Computed values

r²SCAN+SOC run on Sr3CaZn2 (P4/mmm), (110) surface, 10.9 Å film finished: surface energy = 0.52 J/m²
HISS run on HfNi2As2 (P-3m1), (11-20) surface, 7.9 Å film (remark: doubtful: it includes the strain energy of another functional's geometry) finished: surface energy = 1.34 J/m²
r2SCAN run on Mo₆Ta₅Hf (Immm), (001) slab, 6.8 Å thick layer finished: surface energy = 2.93 J/m²
optPBE-vdW run on Sn₂CdBeAs₄ (I4̄), (100) slab, 14.5 Å thick layer (remark: doubtful: it includes the strain energy of another functional's geometry) finished: surface energy = 0.74 J/m²
HSE06 run on Bi₃SbTe₆ (P2₁/m), (010) slab, 4.3 Å thick layer (remark: doubtful: it includes the strain energy of another functional's geometry) finished: surface energy = 0.15 J/m²
LDA run on W2CoNi (C2/m), (010) surface, 8.3 Å film (remark: doubtful: it includes the strain energy of another functional's geometry) finished: surface energy = 3.17 J/m²
r²SCAN+rVV10 run on AuCu3-type Tl₃Yb, (111) slab, 10.9 Å thick layer finished: surface energy = 0.67 J/m²
HSE06 run on PbTe₂ (Pa3̄), (001) slab, 7.6 Å thick layer (remark: doubtful: it includes the strain energy of another functional's geometry) finished: surface energy = 0.10 J/m²
r2SCAN run on YCrO4 (I41/amd), (110) surface, 10.0 Å film finished: surface energy = 0.82 J/m²
HISS run on Al₄GaY₅ (P4/mmm), (110) slab, 10.1 Å thick layer (remark: doubtful: it includes the strain energy of another functional's geometry) finished: surface energy = 1.15 J/m²
r²SCAN+SOC run on AuTaHf (P4/nmm), (100) slab, 8.6 Å thick layer (remark: doubtful: it includes the strain energy of another functional's geometry) finished: surface energy = 2.32 J/m²
LDA run on SnTi₂N (R3m), (112̄0) slab, 9.2 Å thick layer (remark: doubtful: it includes the strain energy of another functional's geometry) finished: surface energy = 1.83 J/m²